DFT results

clean NiAl(110) surface, ordered monolayer of the sulfonic acid C8H18O3S (R-SO3H → RSO3* + ½ H2, R = octyl), 3.46 molecules/nm², 2 per cell
functional: BEEF-vdW on rev-vdW-DF2 geometries
remark: not checked against measurements
ΔE_rxn per molecule (vs uncoated surface + gas, negative if favourable): -2.21 eV
surface work function prior to functionalisation: 4.91 eV

bare rutile SnO2(110), ordered monolayer of the carboxylic acid C7HF5O2 (R-COOH → RCOO* + H*, R = pentafluorophenyl, H* on a surface anion), 3.11 molecules per nm², 2 per cell
functional: rev-vdW-DF2
remark: not checked against measurements; sensitive to the slab's thickness
ΔE_rxn per molecule (vs uncoated surface + gas, negative if favourable): -2.68 eV
monolayer formation energy per unit area from the uncoated surface and the gas (negative if favourable): -8.3 eV/nm²

adsorbate-free Rh(111) surface, ordered monolayer of the carboxylic acid C5H10O2 (R-COOH → RCOO* + ½ H2, R = butyl), 5.36 molecules/nm², 1 per cell
functional: r2SCAN+rVV10 on rev-vdW-DF2 geometries
remark: not checked against measurements
ΔE_rxn per molecule (vs uncoated surface + gas, negative if favourable): -1.28 eV
surface work function prior to functionalisation: 5.25 eV

rutile TiO₂, clean (110) surface, ordered monolayer of the phosphonic acid C7H9O3P (R-PO(OH)2 → RPO3H* + H*, R = benzyl, H* on a surface anion), 5.23 molecules/nm², 2 per cell
functional: r2SCAN+rVV10 on rev-vdW-DF2 geometries
remark: not checked against measurements; sensitive to the slab's thickness; not every molecule is bonded to the surface; protons moved, so the layer isn't quite the equation's product
ΔE_rxn per molecule (vs uncoated surface + gas, negative if favourable): -2.27 eV

adsorbate-free Ir(111) surface, ordered monolayer of the sulfonic acid C18H38O3S (R-SO3H → RSO3* + ½ H2, R = octadecyl), 3.93 molecules/nm², 1 per cell
functional: optB88-vdW on rev-vdW-DF2 geometries
remark: not checked against measurements; a thicker slab probably binds a little more strongly
ΔE_rxn per molecule (vs uncoated surface + gas, negative if favourable): -3.16 eV

clean RuAl(110) surface, ordered monolayer of the thiol C8H18S (R-SH → RS* + ½ H2, R = octyl), 3.19 molecules/nm², 2 per cell
functional: rev-vdW-DF2
remark: not checked against measurements; r2SCAN+rVV10's magnetism here may be an artefact
ΔE_rxn per molecule (vs uncoated surface + gas, negative if favourable): -2.76 eV
monolayer formation energy per unit area from the uncoated surface and the gas (negative if favourable): -8.8 eV/nm²
surface work function prior to functionalisation: 4.96 eV

hydroxylated wurtzite ZnO(0001), with 5.6 bridging OH per nm², ordered monolayer of the aminosilane C16H37NSi (O-H* + R-SiMe2(NMe2) → O-SiMe2R* + HNMe2, R = dodecyl), 2.22 molecules/nm², 2 per cell
functional: optB88-vdW on rev-vdW-DF2 geometries
remark: not checked against measurements; the polar slab has an unscreened field
ΔE_rxn per molecule (vs uncoated surface + gas, negative if favourable): -2.09 eV